Simulation summary

[PBE] Mg2CuZnO4 (Pmmm) (remark: doubtful: it includes the strain energy of another functional's geometry): energy of mixing from Mg3ZnO4 and Cu3ZnO4 in the Pmmm structure = 1.877 meV/atom
[PBE+U] MgCu2ZnO4 (Pmmm) (remark: doubtful: it includes the strain energy of another functional's geometry): energy of mixing from Mg3ZnO4 and Cu3ZnO4 in the Pmmm structure = -32.15 meV/atom